binary-encounter-Bethe (BEB) theory on G0W0 levels//ωB97X-D3(BJ) run on gaseous HfFCl, name: chlorofluorohafnium (remark: not checked against measurements) finished: total electron ionization cross section at 8 eV = 0.0663 Å², total electron ionization cross section at 10 eV = 0.725 Å², total electron ionization cross section at 12 eV = 1.31 Å², total electron ionization cross section at 15 eV = 2.59 Å², total electron ionization cross section at 20 eV = 4.77 Å², total electron ionization cross section at 30 eV = 7.38 Å²
binary-encounter-Bethe (BEB) theory on G0W0 levels//ωB97X-D3(BJ) run on gaseous P(NEt2)2(OH), name: bis(diethylamino)(hydroxy)phosphine (remark: not checked against measurements) finished: total electron ionization cross section at 8 eV = 0.0865 Å², total electron ionization cross section at 10 eV = 0.759 Å², total electron ionization cross section at 12 eV = 1.75 Å², total electron ionization cross section at 15 eV = 5.06 Å², total electron ionization cross section at 20 eV = 12.6 Å², total electron ionization cross section at 30 eV = 23.7 Å²
binary-encounter-Bethe (BEB) theory on G0W0 levels//ωB97X-D3(BJ) run on gaseous Cu(nacnac)(SMe2), name: (dimethyl sulfide)(N,N'-dimethyl-2,4-pentanediiminato)copper (remark: not checked against measurements) finished: total electron ionization cross section at 8 eV = 0.658 Å², total electron ionization cross section at 10 eV = 1.85 Å², total electron ionization cross section at 12 eV = 3.46 Å², total electron ionization cross section at 15 eV = 7.01 Å², total electron ionization cross section at 20 eV = 15.1 Å², total electron ionization cross section at 30 eV = 26.8 Å²
binary-encounter-Bethe (BEB) theory on Hartree-Fock orbitals with an ωB97M-V threshold run on gaseous CrCp(CO)2(NO), name: dicarbonyl(cyclopentadienyl)(nitrosyl)chromium (remark: not checked against measurements; its ionization threshold is unsure) finished: total electron ionization cross section at 8 eV = 0.0535 Å², total electron ionization cross section at 10 eV = 0.441 Å², total electron ionization cross section at 12 eV = 1.45 Å², total electron ionization cross section at 15 eV = 2.87 Å², total electron ionization cross section at 20 eV = 6.21 Å², total electron ionization cross section at 30 eV = 12.7 Å²
binary-encounter-Bethe (BEB) theory on G0W0 levels//ωB97X-D3(BJ) run on gaseous AlMe(SMe), name: (methanethiolato)(methyl)aluminium (remark: not checked against measurements) finished: total electron ionization cross section at 8 eV = 0.0699 Å², total electron ionization cross section at 10 eV = 0.623 Å², total electron ionization cross section at 12 eV = 1.70 Å², total electron ionization cross section at 15 eV = 3.64 Å², total electron ionization cross section at 20 eV = 7.12 Å², total electron ionization cross section at 30 eV = 11.4 Å²
binary-encounter-Bethe (BEB) theory on Hartree-Fock orbitals with an ωB97M-V threshold run on gaseous ZrH(iPr)3, name: hydridotriisopropylzirconium (remark: not checked against measurements) finished: total electron ionization cross section at 8 eV = 0.0419 Å², total electron ionization cross section at 10 eV = 0.738 Å², total electron ionization cross section at 12 eV = 2.14 Å², total electron ionization cross section at 15 eV = 4.81 Å², total electron ionization cross section at 20 eV = 11.4 Å², total electron ionization cross section at 30 eV = 20.8 Å²
binary-encounter-Bethe (BEB) theory on G0W0 levels//ωB97X-D3(BJ) run on gaseous HfH2Cl, name: chlorodihydridohafnium (remark: not checked against measurements) finished: total electron ionization cross section at 8 eV = 0.0226 Å², total electron ionization cross section at 10 eV = 0.290 Å², total electron ionization cross section at 12 eV = 0.772 Å², total electron ionization cross section at 15 eV = 2.46 Å², total electron ionization cross section at 20 eV = 4.97 Å², total electron ionization cross section at 30 eV = 7.73 Å²
binary-encounter-Bethe (BEB) theory on G0W0 levels//ωB97X-D3(BJ) run on gaseous VEt3(OH), name: triethyl(hydroxo)vanadium (remark: not checked against measurements) finished: total electron ionization cross section at 8 eV = 0.0128 Å², total electron ionization cross section at 10 eV = 0.357 Å², total electron ionization cross section at 12 eV = 1.20 Å², total electron ionization cross section at 15 eV = 3.87 Å², total electron ionization cross section at 20 eV = 9.56 Å², total electron ionization cross section at 30 eV = 17.7 Å²